DFT results

formula	space group	case	functional	remark	result
oxygen vacancy (V_O) in low-density amorphous InGaZnO4 (ρ = 5.24 g/cm³)	-	168-atom sample no. 2	HSE06	a learned potential made the glass; not checked against measurements; the RPA puts such levels lower in energy	defect level +2/0 below EC (positive = below the CBM), with each charge state at its minimum-energy site 0.10 eV
monoclinic ZrO2	P21/c	Ce on Zr's site	DD-RSH-CAM	not checked against measurements	spectral width of the emission at T = 300 K (h⁺ capture, initial q = -1) 0.76 eV